DFT results

tungsten disilicide in I4/mmm, no. 139, W lattice sites left vacant at random, 5.8 per 100 lattice sites, or 17% of the W sites | DFT (PBEsol) | shortest distance from W to the nearest W: 3.12 Å | shortest distance from W to the nearest Si: 2.51 Å | shortest distance from Si to the nearest Si: 2.34 Å